* FeGaO3 (Cm): r2SCAN+U ΔEf -1.9 eV atom⁻¹
* MgCoTe3 (P21): r2SCAN+rVV10 (remark: the magnetic order is undecided) maximum local magnetic moment 1.25 μB, saturation magnetization 0.09 T, magnitude of the spin polarisation P at the Fermi energy 100 %, energetic preference for ferromagnetism over the lowest-lying alternative ordering 0.0 meV per magnetic atom
* LaCuZrN₂ (P2₁/m): r2SCAN meta-GGA volumetric mass density 7.52 g/cm³, signed distance to the hull of all other phases (positive above) 55 meV atom⁻¹, cohesive energy Ec 5.97 eV atom⁻¹, electronic DOS g(EF) 0.26 per eV per atom
* NiCu₃ (Cmmm): r2SCAN meta-GGA (remark: not an altermagnet) spin polarisation of the current along its most favourable direction 0.00 %, largest altermagnetic band splitting 0.00 eV, average AM spin splitting 0.000 eV
* Na₂Mg₆(CO₃)₇ (P3̄): HSE06 hybrid DFT computed electronic band gap 6.7 eV
* Nb2V4O9 (P3c1): r2SCAN meta-GGA ΔEf -2.6 eV atom⁻¹
* ScCr₂Zn (Pmma): r2SCAN meta-GGA maximum local magnetic moment 2.96 μB, saturation magnetization 0.00 T, magnitude of the spin polarisation P at the Fermi energy 0.00 %
* Mg₃RhO₆ (Ia3̄): HSE06 hybrid DFT computed minimum vertical gap between the valence and conduction bands 1.31 eV